First-principles data

Within DFT-r2SCAN, LaBeGe2 (Cmcm) is found to have a resistivity times mean free path along worst axis of 50.2 ×10⁻¹⁶ Ω m².
Within DFT-HSE06, Rb3I2Br (P-3m1) is found to have a computed least direct gap of 4.88 eV, a computed band gap with spin-orbit coupling of 4.55 eV and a computed least direct gap with spin-orbit coupling of 4.55 eV.
Within DFT-r2SCAN, HfTiZn2 (P4/mmm, #123) is found to have a shear modulus of 57.8 GPa, a Young's modulus of 150 GPa, a Poisson ratio of 0.30, a density of 9.03 g/cm³, a hydrostatic bulk modulus of 125 GPa and a universal anisotropy index of 2.4.
Within DFT-r2SCAN, D022 TiAl3 (I4/mmm) is found to have a colour CIELAB (L*) of 79, a colour CIELAB (a*) of -5, a colour CIELAB (b*) of 2 and a colour CIELAB (C*) of 6.
Within r²SCAN shifted to the HSE06 gap, Ca3MgNb2O9 (P21/c, #14) is found to have an onset of direct absorption at 1 per μm of 5.09 eV, a computed onset above band gap of 0.09 eV, an onset of direct absorption at 10 per μm of 5.26 eV, a direct absorption at 589 nm of 0.00 per μm and an efficiency of an ideal solar cell 0.5 μm thick by direct absorption of 0.0 %.
C16H17NO4SZn (P21, #4) was studied in r²SCAN+rVV10, where its nearest neighbours (H–C) equals 1.08 Å, its nearest neighbours (C–O) equals 1.25 Å, its nearest neighbours (N–C) equals 1.30 Å, its nearest neighbours (C–C) equals 1.36 Å, its nearest neighbours (O–S) equals 1.53 Å and its nearest neighbours (Zn–O) equals 1.95 Å.
Within r²SCAN+U, Ba3UHf2O9 (P-3m1) is found to have a sizes of spin moments (with spin-orbit coupling, U) of 1.55 μB and a net spin moment (with spin-orbit coupling) of 1.91 μB per formula unit.
Within r²SCAN+rVV10, Ca2AgSbSe4 (P2/m, #10) is found to have an electron density of states mass of 0.44 m_e, an effective density of conduction states at 300 K of 7.3e+18 per cm³, a distance to the next conduction band of 0.63 eV, a hole mass of 0.62 m_e, a hole density of states mass of 1.3 m_e and an effective density of valence states at 300 K of 3.7e+19 per cm³.
FrSbF6 (R-3, #148) was studied in DFT-r2SCAN, where its hole mass (in the ab plane) equals 13 m_e and its hole mass (along c) equals 24 m_e.
Within DFT-r2SCAN, SmB2C2 (P4/mbm, #127) is found to have a unscreened plasma energy of free electrons of 5.20 eV, a least unscreened plasma energy over polarisations of 5.10 eV, a lowest plasmon of 1.63 eV, a width of clear window above plasmon of 0.00 eV, a sunlight absorbed by an opaque piece of 49 % and a daylight through a 10 nm film of 65 %.
Within DFT-r2SCAN, V14WMo (Cmmm, #65) is found to have a mean Bader basin volume (V) of 12.8 Å³, a mean Bader basin volume (W) of 20.6 Å³ and a mean Bader basin volume (Mo) of 18.7 Å³.
murdochite-type Ni6MnO8 (Fm-3m) was studied in r²SCAN+U, where its shear modulus equals 95.7 GPa, its Young's modulus equals 245 GPa, its Poisson ratio equals 0.28, its density equals 6.14 g/cm³, its hydrostatic bulk modulus equals 185 GPa and its universal anisotropy index equals 0.04.
NiHfTeO6 (P-31c, #163) was studied in r²SCAN+U, where its gap slope with pressure equals 26.5 meV/GPa, its computed gap slope with log volume equals -3.52 eV, its computed least direct gap slope with log volume equals -3.71 eV, its log moment slope with log volume equals 0.00 and its hydrostatic bulk modulus equals 133 GPa.
Ca5Zn2Bi5 (C2/m, #12) was studied in r²SCAN+rVV10, where its mean Bader basin volume (Ca) equals 15.8 Å³, its mean Bader basin volume (Zn) equals 20.9 Å³ and its mean Bader basin volume (Bi) equals 45.3 Å³.
Rb3CuHg2Cl9 (C2/m) was studied in r²SCAN+U+rVV10, where its electrons per atom (filled shells, Rb 4p) equals 6.0, its band centre from the valence band top (filled shells, Rb 4p) equals -9.32 eV, its electrons per atom (filled shells, Cu 3d) equals 9.4, its band centre from the valence band top (filled shells, Cu 3d) equals -3.57 eV, its electrons per atom (filled shells, Hg 5d) equals 9.9 and its band centre from the valence band top (filled shells, Hg 5d) equals -5.90 eV.
Within DFT-r2SCAN, Sc4BiAs2 (Cmcm, #63) is found to have a unscreened plasma energy of free electrons of 2.25 eV, a least unscreened plasma energy over polarisations of 1.23 eV, a lowest plasmon of 15.92 eV, a sunlight absorbed by an opaque piece of 58 %, a daylight through a 10 nm film of 30 % and a width of hyperbolic range of 0.00 eV.
Within r²SCAN+rVV10, olivine-type Mn2SnSe4 is found to have a magnetic moment of 0.00 μB per atom.
TiPdZnAl (F-43m, #216) was studied in DFT-r2SCAN, where its nearest neighbours (Pd–Al) equals 2.68 Å, its nearest neighbours (Ti–Pd) equals 2.68 Å and its nearest neighbours (Ti–Zn) equals 2.68 Å.
Within DFT-r2SCAN, Zr3InN (P-1, #2) is found to have a mean Bader charge (Zr) of 1.02 e, a mean Bader charge (In) of -1.09 e and a mean Bader charge (N) of -1.96 e.
Within DFT-r2SCAN, K2CeUN4 (P2/m, #10) is found to have a mean Bader basin volume (K) of 20.0 Å³, a mean Bader basin volume (Ce) of 17.5 Å³, a mean Bader basin volume (U) of 16.1 Å³ and a mean Bader basin volume (N) of 16.5 Å³.
Zr5Si2Sb2 (Cmce) was studied in DFT-r2SCAN, where its elastic constant (C11) equals 206 GPa, its elastic constant (C12) equals 83.1 GPa, its elastic constant (C13) equals 73.4 GPa, its elastic constant (C22) equals 221 GPa, its elastic constant (C23) equals 54.3 GPa and its elastic constant (C33) equals 220 GPa.
BaGeP2 (I-42d, #122) was studied in r²SCAN+rVV10, where its bulk over shear modulus equals 2.00, its longitudinal sound speed equals 4.50 km/s, its transverse sound speed equals 2.46 km/s, its mean sound speed equals 2.75 km/s, its Debye temperature equals 278 K and its minimum lattice thermal conductivity equals 0.60 W/(m K).
Al5Sb3Se3 (Pmm2, #25) was studied in r²SCAN+rVV10, where its energy above hull equals 48 meV/atom, its cohesive energy equals 3.74 eV/atom, its density equals 3.98 g/cm³ and its formation energy with spin-orbit coupling equals -0.533 eV/atom.
GeF2 (C2/c) was studied in r²SCAN+rVV10, where its mean Bader charge (Ge) equals 1.52 e and its mean Bader charge (F) equals -0.76 e.
Within DFT-r2SCAN, V6RhGe (Pm-3, #200) is found to have an interband ε2 (0.5 eV) of 101, an interband ε2 (0.75 eV) of 52, an interband ε2 (1 eV) of 65, an interband ε2 (1.25 eV) of 68, an interband ε2 (1.5 eV) of 54 and an interband ε2 (2 eV) of 34.
Gd2YIrAu2In3 (Amm2, #38) was studied in DFT-r2SCAN, where its nearest neighbours (Ir–In) equals 2.78 Å, its nearest neighbours (Au–In) equals 2.91 Å, its nearest neighbours (Gd–Ir) equals 3.04 Å and its nearest neighbours (Y–Ir) equals 3.07 Å.
Within DFT-HSE06, Ag6IF12 (R-3) is found to have a sizes of the largest moments within atomic spheres (Ag) of 0.11 μB.
Within r²SCAN+SOC, Rb2USi4O12 (P-1, #2) is found to have a valence spin splitting of 0.00 meV, a valence spin splitting coefficient α of 0.00 eV Å, a conduction spin splitting of 0.00 meV and a conduction spin splitting coefficient α of 0.00 eV Å.
NiPtCl6 (P-31c, #163) was studied in r²SCAN+U+rVV10, where its electron density of states mass equals 11 m_e, its effective density of conduction states at 300 K equals 8.9e+20 per cm³, its distance to the next conduction band of its spin equals 0.00 eV, its hole mass equals 6.0 m_e, its hole density of states mass equals 13 m_e and its effective density of valence states at 300 K equals 1.2e+21 per cm³.
Within DFT-r2SCAN, CaRu2C2 (Fddd) is found to have an interband ε2 (0.5 eV) of 22, an interband ε2 (0.75 eV) of 31, an interband ε2 (1 eV) of 12, an interband ε2 (1.25 eV) of 15, an interband ε2 (1.5 eV) of 16 and an interband ε2 (2 eV) of 20.
Within DFT-r2SCAN, FeRh5Ga6 (Immm, #71) is found to have an elastic constant (C44) of 89.9 GPa, an elastic constant (C55) of 63.6 GPa and an elastic constant (C66) of 93.0 GPa.
Within DFT-r2SCAN, MgPtIrO6 (P-31c, #163) is found to have a bulk over shear modulus of 2.02, a longitudinal sound speed of 5.09 km/s, a transverse sound speed of 2.78 km/s, a mean sound speed of 3.10 km/s, a Debye temperature of 414 K and a minimum lattice thermal conductivity of 1.2 W/(m K).